compound & symmetry & system & theory & remark & result \\
\hline
anatase titanium(IV) oxide & #141 & Mn_Ti defect, charge 0, spin 3/2, about D2d symmetry, nucleus: Mn with 6 O at 1.89 to 1.90 Å, part of the defect and with the most spin & r2SCAN on HSE06 geometries & - & net unpaired spin inside the atomic Voronoi polyhedron 2.782 electrons \\
H/Si(100)-(2×1) at 1 ML coverage (one H on each dimerized Si) & - & band of the symmetric C-H stretch of CH3 bonded to O (3 modes per cell) at the reacting site after the step Si-H* + Hf(OMe)4 → Si-Hf(OMe)3* + MeOH, computational cell 1.2 nm² in area & PBEsol & not checked against measurements; the product may have lower forms; rough, from few k-points & in-plane infrared intensity Ix + Iy per cell 290 km/mol \\
LaF₃ surface with (0001) orientation & - & reaction La* + 3 F* + 2 H2O(g) → La vacancy + LaF(OH)2(g) + 2 HF(g) at a top La atom (originally bonded to 9 F), periodic surface cell, 1.33 nm² in area & rev-vdW-DF2//r2SCAN+rVV10 & r2SCAN+rVV10 missed its lab check on which materials etch & overall energy of reaction per atom etched 6.71 eV \\
SiH₂I₂ adsorbate on the Si termination of NiSi₂(111) with an existing PF₃ adlayer (1.7 PF₃ nm⁻²) & - & slab area 1.15 × 10⁻¹⁴ cm² per cell & RPBE//rev-vdW-DF2 & the same calculation in rev-vdW-DF2 missed its lab check on clean surfaces; an adsorbed state may be short-lived & E_ads (negative if bound) 0.26 eV; adsorption energy relative to that on the clean surface (positive = destabilized) 0.01 eV \\
amorphous In-Ga-Zn oxide (In:Ga:Zn = 1:2:1) & - & O atom (bonded to 3 Ga; 2.88 Å from the defect) at an O vacancy holding one H (charge -1; as H on metal; the missing O was bonded to 1 In and 2 Ga; nearest metals Ga at 1.7 Å, Ga at 2.1 Å, Ga at 2.5 Å, In at 3.2 Å and In at 3.4 Å) & HSE06 on r2SCAN geometries & such values missed their lab check; a learned potential made the glass; metals trap two of the electrons, and in HSE06 such forms are almost never as stable as charge +1; includes a lasting rearrangement of the glass & ¹⁷O quadrupole coupling C_Q (eQV_zz/h) 5.70 MHz \\
amorphous Ga-Zn-O with Ga:Zn = 1:1 & - & O atom (bonded to 1 Ga and 3 Zn; 3.53 Å from the defect) at interstitial H (charge -1; as a hydroxyl; nearest metals Zn at 2.4 Å, Ga at 2.4 Å, Zn at 2.4 Å, Zn at 2.6 Å and Ga at 3.2 Å) & HSE06 on r2SCAN geometries & such values missed their lab check; a learned potential made the glass; metals trap two of the electrons; includes a lasting rearrangement of the glass & ¹⁷O quadrupole coupling C_Q (eQV_zz/h) 2.73 MHz \\
the reaction H2O* + O* → 2 OH* on Al-terminated NiAl(100) & - & - & harmonic transition-state theory on r2SCAN+rVV10//rev-vdW-DF2 & the same calculation in rev-vdW-DF2 missed its lab check on barriers; no saddle, as the path falls straight to the products & log10 of the forward rate constant in s⁻¹ at 200 °C, per site at unit coverages 12.6; log10 of the forward rate constant in s⁻¹ at 300 °C, per site at unit coverages 12.6; log10 of the forward rate constant in s⁻¹ at 400 °C, per site at unit coverages 12.7; log10 of the reverse rate constant in s⁻¹ at 300 °C, per site at unit coverages 2.8 \\
unmodified rhodium (111) & - & ordered monolayer of the thiol C2H6S (R-SH → RS* + ½ H2, R = ethyl) & BEEF-vdW on rev-vdW-DF2 geometries & this kind of calculation missed its lab check & SAM packing density with the lowest energy per adsorbate (4.02 vs 4.6 vs 5.36) 4.02 molecules/nm² \\
intermediate of the gas-phase ligand exchange Cu(hfac)(cod) + AlH3 → CuH(cod) + AlH2(hfac) & - & singlet, with both the old and the new bonds; cod: 1,5-cyclooctadiene, hfac: hexafluoroacetylacetonate & r2SCAN-D4//ωB97X-D3(BJ) & not checked against measurements & ΔH(298 K) relative to separated reactants -140.0 kJ/mol \\
hafnium zirconate (HfZrO₄) & #7 & Mn_Hf defect, polar orthorhombic phase, Hf and Zr in alternate (001) planes, charge -1, spin 2, about C1 symmetry, nucleus: O with 1 Hf at 2.04 Å and 2 Zr at 2.04 to 2.14 Å, 2.71 Å from the atom with the most spin & HSE06 & - & isotropic part of the ¹⁷O hyperfine tensor -2.77 MHz; ¹⁷O anisotropic hfi parameter (A∥ − a)/2 -0.92 MHz; e²qQ/h for ¹⁷O 0.87 MHz; quadrupolar asymmetry parameter ηQ 0.77; net unpaired spin inside the atomic Voronoi polyhedron 0.014 electrons; Ns↑ − Ns↓ in the atom's PAW sphere 0.001 electrons \\
addition reaction MoOCl₃ + HI → Mo(OH)Cl₃I in the gas phase & - & - & PBE0-D3(BJ)//ωB97X-D3(BJ) & not checked against measurements & ΔH‡ (298 K, doublet path, vs. separated reactants) 34.3 kJ/mol \\
Cl-covered Ge(001)-2×1 & - & reaction PH3(g) + Cl* → PH2* + HCl(g) (exchange with a surface group; the two bonds swap partners) at a surface Sn atom next to Ge, slab model with a 2.56 nm² lateral cell & transition-state theory on rev-vdW-DF2//r2SCAN+rVV10 & not checked against measurements & log₁₀ of the rate of crossing the barrier from the gas, per free site, in s⁻¹, at p = 1 Torr and T = 300 °C -2.1; log₁₀ of the rate of crossing the barrier from the gas, per free site, in s⁻¹, at p = 1 Torr and T = 400 °C -1.5; log₁₀ of the rate of crossing the barrier from the gas, per free site, in s⁻¹, at p = 1 Torr and T = 500 °C -1.0; log k (base 10, s⁻¹) referenced to the adsorbed state, T = 300 °C 7.0 \\